r²SCAN+SOC gives the (100) SrAuZn2Sn surface (space group I4mm, #107) (6.7 Å thick film) (remark: doubtful: it includes the strain energy of another functional's geometry) a specific surface energy of 0.87 J/m^2.

r²SCAN gives the (001) Au12Ge surface (space group Im-3, #204) (7.7 Å thick film) a specific surface energy of 0.82 J/m^2.

r²SCAN predicts that the (001) PdSnS surface (space group P2_13, #198) (9.2 Å thick film) has a specific surface energy of 0.70 J/m^2.

MACE-MPA-0 (machine-learned potential) gives the (010) TlHfS2Cl surface (space group P2_1/m, #11) (12.8 Å thick film) a specific surface energy of 0.32 J/m^2.

vdW-DF-cx predicts that the (11-20) Au2SnSb surface (space group R3m, #160) (6.2 Å thick film) (remark: doubtful: it includes the strain energy of another functional's geometry) has a specific surface energy of 0.79 J/m^2.

PET-OMat-S (machine-learned potential) predicts that the (110) Ca5ZnIn4 surface (space group P4/mmm, #123) (5.3 Å thick film) (remark: doubtful: the cells may differ in a second way, such as a distortion that only some of them made, so their differences needn't come from the stated change) has a specific surface energy of 0.52 J/m^2.

MACE-MPA-0 (machine-learned potential) gives the (010) MoNiB2 surface (space group P2_1/m, #11) (4.5 Å thick film) a specific surface energy of 2.98 J/m^2.

r²SCAN+D3(BJ)-ATM gives the (001) LaVO4 surface (space group I4_1/a, #88) (8.9 Å thick film) a specific surface energy of 0.86 J/m^2.

BLYP predicts that the (11-20) wurtzite CdO surface (14.5 Å thick film) (remark: doubtful: it includes the strain energy of another functional's geometry) has a specific surface energy of 0.70 J/m^2. Experimentally, CdO (Fm-3m) has a mean surface energy of 0.5 J/m² (rough surface enthalpy from heat of dissolution of powder, heat of solution calorimetry).

HISS predicts that the (110) Pt3Si surface (space group C2/m, #12) (9.1 Å thick film) (remark: doubtful: it includes the strain energy of another functional's geometry) has a specific surface energy of 1.69 J/m^2.

HSE gives the (11-20) surface of BaAgP (space group P63/mmc) (11.1 Å film) a specific surface energy of 0.79 J/m^2.

r²SCAN predicts that the (001) YWN3 surface (space group C2/c, #15) (5.8 Å thick film) has a specific surface energy of 1.46 J/m^2.

GGA-PBEsol gives the (100) surface of Ti2Ag3 (space group P4/nmm) (6.7 Å film) a specific surface energy of 1.84 J/m^2.

HSE predicts that the (10-10) surface of LaPdGa (space group P-62m) (18.6 Å film) (remark: doubtful: it includes the strain energy of another functional's geometry) has a specific surface energy of 1.09 J/m^2.

BEEF-vdW predicts that the (010) surface of InGaAl3Sb5 (space group Cm) (8.8 Å film) (remark: doubtful: it includes the strain energy of another functional's geometry) has a specific surface energy of 0.52 J/m^2.

r²SCAN predicts that the (100) IrCo2Pt surface (space group P4/nmm, #129) (5.6 Å thick film) (remark: doubtful: it includes the strain energy of another functional's geometry) has a specific surface energy of 2.33 J/m^2.

HISS gives the (110) TiTa2Nb2 surface (space group C2/m, #12) (13.0 Å thick film) (remark: doubtful: it includes the strain energy of another functional's geometry) a specific surface energy of 2.72 J/m^2.

GGA-PBEsol predicts that the (10-10) Y3RuAl3Sn2 surface (space group P-62m, #189) (6.2 Å thick film) has a specific surface energy of 1.23 J/m^2.

DFT-LDA predicts that the (100) BaAgSeF surface (space group P4/nmm, #129) (8.6 Å thick film) (remark: doubtful: it includes the strain energy of another functional's geometry) has a specific surface energy of 0.64 J/m^2.

PET-OMat-S (machine-learned potential) predicts that the (010) CsPdBr3 surface (space group C2/m, #12) (10.7 Å thick film) has a specific surface energy of 0.03 J/m^2.

GGA-PBEsol predicts that the (110) surface of TiRu2Ge (space group Fm-3m) (10.6 Å film) has a specific surface energy of 2.50 J/m^2.

HSEsol gives the (110) Nb6CP2 surface (space group C2/m, #12) (6.3 Å thick film) (remark: doubtful: it includes the strain energy of another functional's geometry) a specific surface energy of 3.03 J/m^2.

HSE gives the (100) AgCu2Al2 surface (space group P4/mbm, #127) (10.7 Å thick film) (remark: doubtful: it includes the strain energy of another functional's geometry) a specific surface energy of 1.03 J/m^2.

r²SCAN gives the (010) surface of VPd6Cu5 (space group Cmmm) (11.7 Å film) a specific surface energy of 1.64 J/m^2.